Computed values

Crystal & Case & Functional & Remark & Log10 of the prefactor of the reaction from the adsorbed state in s⁻¹ (250 °C) & Log10 of the rate constant of the reaction from the adsorbed state in s⁻¹ (250 °C) \\
\hline
clean Ru(0001) & reaction TiCl4 → TiCl3* + Cl* at a full inhibitor layer of acetic acid (bound by AcOH → C2H3O2* + ½ H2; 7.6 per nm²), 1.57 nm² supercell, gas pressure 10 Pa & transition-state theory on r²SCAN+rVV10 & not checked against measurements; the adsorbed precursor is ionized, so this holds only at about one per cell; the inhibitors move aside, over an unknown barrier; with estimated vibrations & 11.7 & -9.1 \\
bare W(110) & reaction SiMe2(C2H4CF3)(NMe2) → SiMe2(C2H4CF3)* + NMe2* (SiMe2(C2H4CF3)(NMe2) = (dimethylamino)dimethyl(3,3,3-trifluoropropyl)silane), 1.13 nm² cell, gas at 10 Pa & transition-state theory on r²SCAN+rVV10 & this method missed its lab check on sticking probabilities; a lower path may exist; crowded by its periodic images; with estimated vibrations & 11.8 & 6.9 \\